Calculations on a C atom (bonded to 2 H and 2 C) of intact adsorbed CpH on Ir(111) surface with a 1/4 ML (2×2) oxygen overlayer in fcc hollow sites (coverage 0.98 × 10¹⁴ cm⁻²) with r²SCAN+rVV10 (remark: a bond of the surface opens) yield a smallest bond length d(C–H) of 1.09 Å, a longest C–H bond length of 1.10 Å, a minimum C–C bond length of 1.52 Å, a C-C bond length (max) of 1.55 Å and a height h above the top non-H atom of the adsorbate-free slab of 1.7 Å.

Calculations on an N vacancy near the interface of Si3N4 on the polar faces of GaN (3.7 Å into the amorphous Si3N4 from interface 2, the N face, (000-1), of GaN against Si3N4, at a site bonded to 3 Si) with DFT (r2SCAN) (remark: one site in one model; one charge is only metastable; the glass itself may hold the carrier; includes a wider rearrangement of the stack; not converged with the cell's size; the same calculation in HSE06 missed its lab check) yield a Fermi level position above the GaN VBM where the stable charge state changes between +3 and +2 of 0.33 eV.

Calculations on diffusion of interstitial chlorine in B2 Ti1 (P6/mmm, hexagonal) with RPBE on rescaled r²SCAN geometries (remark: not checked against measurements; one hop wasn't confirmed by a DFT saddle, so a barrier may be higher) yield a diffusion barrier in the (001) plane without zero-point correction of 1.11 eV and a diffusion barrier in the (001) plane with r2SCAN zero-point correction of 1.07 eV.

With DFT (r2SCAN), we obtain for an In atom (bonded to 5 O; to 4 O without the defect; 3.17 Å from the defect) at interstitial H (charge -1; as H on metal; nearest metals Ga at 1.7 Å, Zn at 1.8 Å, Ga at 2.7 Å, Ga at 3.1 Å and In at 3.2 Å) in amorphous multicomponent oxide with In, Ga and Zn cations in a mole ratio of 2:3:1 (remark: not checked against measurements; a learned potential made the glass; usually not the lowest form at this charge; without the cell's charged background, about 0.2 eV higher per unit of positive charge; with the core hole its sign may differ) an initial-state ΔBE(In 1s) vs. the In mean in the defect-free film of 0.30 eV and an In 1s binding energy shift in the initial-state approximation, relative to the same atom without the defect of -0.06 eV.

Calculations on the scandium–iron complex (Sc_Ga–Fe_Ga) in wurtzite GaN (charge +1, spin 2, about C1 symmetry, nucleus: Fe with 4 N at 1.87 to 1.94 Å, part of the defect and with the most spin) with hybrid DFT (HSE06) (remark: transition-metal guests' couplings missed their lab check; the orbital term is left out, and may be large) yield a smallest-magnitude eigenvalue of the iron-57 hyperfine A-tensor of -9.77 MHz, an intermediate-magnitude eigenvalue of the iron-57 hyperfine A-tensor of -14.1 MHz, a principal ⁵⁷Fe hyperfine coupling constant of largest magnitude of -17.6 MHz and a core spin-polarisation part of the isotropic HFCC a_iso of ⁵⁷Fe of -30.8 MHz.

Calculations on interstitial Cu in MgZnSe2 (P-4m2) (an ordered alloy, in the growth that favours it most, with chemical potentials relative to the elements of 0 eV for Cu) with r²SCAN+rVV10 with HSE06 band edges + a hydrogenic model with r²SCAN's band mass (remark: a lower state may be missing; not checked against measurements) yield a formation energy at the VBM for charge state 0 of 2.47 eV.

With hybrid DFT (HSE06), we obtain for the oxygen vacancy near the interface between Al2O3 and As-terminated In0.5Ga0.5As(001) (1.3 Å into the amorphous Al2O3 from interface 2, the lower As-terminated (001) face of In0.5Ga0.5As against Al2O3, at a site bonded to 3 Al) (remark: one site in one model; one charge is only metastable; includes a wider rearrangement of the stack; not converged with the cell's size; this method missed its lab check; includes rebonding) a 1D configuration coordinate offset ΔQ, charge states +1/0 of 13.8 amu^½ Å.

Calculations on interstitial Cl in amorphous InGaZnO4 (at a site where it rests at charge -1 as a chloride ion, with Cl bonded to Zn at 2.63 Å, In at 2.69 Å, Zn at 2.81 Å, In at 2.96 Å, Fermi level at the conduction band minimum, against ½Cl2) with HISS (remark: a learned potential made the glass; not checked against measurements; one site in one model) yield a formation energy of the defect in the -1 charge state of -1.09 eV.

With r²SCAN on HSE06 geometries, we obtain for the chlorine–beryllium complex (Cl_O–Be_Ga) in β-Ga2O3 (charge +1, spin 1/2, on the Ga site with 4 O at a mean 1.84 Å and the O site with 3 Ga at a mean 1.91 Å, about C1 symmetry, nucleus: Ga with 6 O at 1.91 to 2.10 Å, 2.1 Å from the atom with the most spin) a spin-up minus spin-down electron count in the atom's Voronoi cell of -0.005 electrons.

With r²SCAN-D4/SMD//B3LYP-D4, we obtain for Sn–O bond cleavage in Sn(OH)3-OSn(OH)3 (a cluster model of SnO2) by OH⁻ in aqueous solution (hydrolysis reaction, 4 additional explicit waters, etchant concentration 1 mol/L) (remark: this method missed its lab check; the change with temperature is unreliable; the metal has fewer neighbors than in many solids, so may react far more easily than its film; the metal may hold too few waters; ωB97M-V's barriers on metals are below measured ones; forms with a further bridge, which can be much lower, were left out) a log₁₀(k_TST/s⁻¹) per bond (80 °C, [etchant] = 1 M) of 5.9.

Calculations on adsorbed SiCl3I on Si/Ti-terminated Ti5Si3(0001) with detailed balance with unit sticking on RPBE//rev-vdW-DF2 (remark: the same calculation in rev-vdW-DF2 missed its lab check on binding energies; the program warned about an electronic state) yield a base-10 logarithm of the desorption rate constant in s⁻¹ at 200 °C of 5.7, a base-10 logarithm of the desorption rate constant in s⁻¹ at 300 °C of 7.6 and a base-10 logarithm of the desorption rate constant in s⁻¹ at 400 °C of 8.9.

Calculations on a 4-atom W cluster on the bare m-WO3(001) surface (most favorable adsorption geometry found, cluster unreacted with the surface) with DFT (PBEsol) (remark: the same calculation in r2SCAN+rVV10 missed its lab check; may include a change of the surface itself; an atom lies within the surface; rests on an intact structure that is metastable against reacting with the surface) yield a cluster binding energy per atom vs. separated adatoms on the surface (positive = bound) of -0.51 eV, a ΔE for detaching one adatom to infinite separation on the surface of -0.70 eV, an E_f/atom, referenced to the bulk metal of 2.12 eV and a per-atom atomisation energy of the adsorbed cluster into gas-phase atoms, leaving the clean slab of 7.03 eV.

Calculations on the vacancy–gallium complex (Va_Al–Ga_Al) in wurtzite AlN (P63mc, hexagonal) (charge -1, spin 1, about C1 symmetry, nucleus: Al with 4 N at 1.86 to 1.89 Å, 3.8 Å from the atom with the most spin, mean of 2 alike) with r²SCAN on HSE06 geometries yield a ²⁷Al quadrupolar coupling constant of 2.84 MHz and a spin-up minus spin-down electron count in the atom's Voronoi cell of -0.002 electrons.

Calculations on oxygen vacancy (V_O) in the vicinity of the HfSiO4/Si(001) interface (2.7 Å into the amorphous HfSiO4 from interface 1, the upper (001) face of Si against HfSiO4, total charge 0, reaction: the O vacancy + H2 → 2 H on its cations) with DFT (r2SCAN) (remark: one path at one site in one model; not checked against measurements) yield an Ea,fwd of 0.63 eV.

With r²SCAN+rVV10, we obtain for SiH2I2 on the fluorinated (111) surface of bixbyite Y2O3 carrying 3.1 bridging F atoms per nm² (molecularly adsorbed at 0.52 per nm²) (remark: at best metastable, as a reacted form is lower in r2SCAN+rVV10) an E_def(surface) of 0.72 eV, an E(adsorbate in adsorbed geometry) − E(relaxed free adsorbate) of 1.93 eV, a ΔE_int of the deformed adsorbate and slab of -4.23 eV, a ΔEc,nl on adsorption (nonlocal dispersion term) of -0.40 eV, a ΔZPE of adsorption of 0.05 eV and a largest harmonic wavenumber of the adsorbed species of 1925 cm^-1.

Calculations on an O atom (bonded to 2 Ga and 1 Zn at 1.87 to 1.96 Å) in a-GaZnO (Ga:Zn = 1:1) (non-defective cell, melt-quench realization 7) with HSE06 on r²SCAN geometries (remark: such values missed their lab check; a learned potential made the glass) yield a ¹⁷O quadrupole coupling constant (C_Q) of 6.57 MHz.

With LAK ΔSCF on r²SCAN geometries, we obtain for a Ga atom (with a share of the trapped electrons; neighbours O at 1.86, 1.94 and 1.94 Å; nearest metal Ga at 2.54 Å; 4.01 Å from the defect) at interstitial H (charge -1; as a hydroxyl; nearest metals Ga at 2.3 Å, Ga at 2.3 Å, Zn at 3.0 Å, Ga at 3.0 Å and Ga at 3.1 Å) in a-GaZnO (Ga:Zn = 5:1) (remark: not checked against measurements; a learned potential made the glass; the structure isn't a minimum in HSE06; metals trap two of the electrons; without the cell's charged background, about 0.2 eV higher per unit of positive charge) a Ga 2p BE shift vs. mean Ga BE of the defect-free film of -0.26 eV.

With DFT (r2SCAN), we obtain for the molybdenum–carbon complex (Mo_W–C_S) in 2H-WS2 (P63/mmc, hexagonal) (2H polytype, at the measured lattice, charge 0, Cs symmetry, local vibrational mode: the 4th highest of 5, mostly of atoms other than the defect's C, in a phonon gap) a squared amplitude of the normalized mass-weighted eigenvector on a Mo atom 2.02 Å from the defect C of 0.41, a squared amplitude of the normalized mass-weighted eigenvector on a W atom 2.01 Å from the defect C of 0.10, a squared amplitude of the normalized mass-weighted eigenvector on a W atom close to the defect of 0.09, a squared amplitude of the normalized mass-weighted eigenvector on a S atom close to the defect of 0.07 and a squared amplitude of the normalized mass-weighted eigenvector on a W atom 2.02 Å from the defect C of 0.04.

With hybrid DFT (HSE06), we obtain for a gold atom occupying an aluminum lattice site (Au_Al) in ordered AlSb0.75As0.25 (P-43m, cubic) (atomically ordered alloy) (remark: spin-orbit coupling matters here, and is left out; less sure for a partly filled d or f shell) a transition level ε(0/−1) measured from the VBM of 0.43 eV, a transition level ε(0/−1) measured down from the CBM of 0.99 eV, a transition level ε(−1/−2) measured from the VBM of 0.89 eV and a transition level ε(−1/−2) measured down from the CBM of 0.53 eV.

Calculations on NiCp(NO) adsorbed on Al/Ni-terminated NiAl(110) precovered with 6.4 CH3 per nm² (supercell area of 0.94 nm²) with rev-vdW-DF2 (remark: this method missed its lab check on clean surfaces) yield an adsorption energy (negative values indicate binding) of -1.64 eV and a weakening of adsorption relative to the clean surface (positive if weaker) of 0.46 eV.

Calculations on the band of the C-H stretch of CH3 bonded to N (the lower in wavenumber of 2 such; one mode per cell) at the reacting site after the step Hf(NEtMe)4 → Hf(NEtMe)3* + NEtMe* on clean Ge(100)-p(2×2) with buckled dimers (1.3 nm² surface cell) with DFT (PBEsol) (remark: not checked against measurements; another conformer than in r2SCAN+rVV10; the product may have lower forms) yield an IR intensity per cell with the field normal to the surface of 3.1 km/mol.

Calculations on polar Pca2₁ Hf0.5Zr0.5O2 with cation-site fractions of 9.38% Al and 9.38% V (zero stress, single Hf13Zr13Al3V3O64 SQS, single domain, axis 1 ∥ long axis, axis 3 ∥ P (fluorite reference)) with r²SCAN+rVV10 (remark: not checked against measurements) yield a piezoelectric strain constant d31 of -25.1 pm/V, a piezoelectric strain constant d32 of -4.9 pm/V, a piezoelectric strain constant d15 of -52.4 pm/V and a piezoelectric strain constant d24 of 12.5 pm/V.

With DFT (r2SCAN), we obtain for an ordered alloy with B on 1 of 8 N sites in TiN (Fm-3m) (neutral Ti8N7B cell of symmetry Fm-3m, in tension along [100], other stresses relaxed) a bond distance r_Ti–N (bond with the largest elongation, ε_tensile = 12.5%) of 2.562 Å, a bond distance r_Ti–N (bond with the largest elongation, ε_tensile = 15%) of 2.659 Å, a bond distance r_Ti–N (bond with the largest elongation, ε_tensile = 17.5%) of 2.756 Å and a bond distance r_Ti–N (bond with the largest elongation, ε_tensile = 20%) of 2.846 Å.

Calculations on interstitial F at the metastable form of the coincidence interface of Si-terminated NiSi2(111) with N-terminated TiN(111) (most stable interstitial site, one solute atom per 0.88 nm², matched at 7:12 surface cells, rotated by 10.9°, TiN strained by -2.8% and -2.8%) with DFT (r2SCAN) (remark: not checked against measurements; an idealized interface, with no sites tried inside the TiN; the clean interface may be only metastable) yield a ΔE for moving the solute from an interstitial site in bulk NiSi2 to the segregation site (negative = downhill) of -2.06 eV.